Within r2SCAN+rVV10, Ag₅SbSe₄ in #36 is found to have a magnetic moment per atom of 0.0 Bohr magnetons per atom.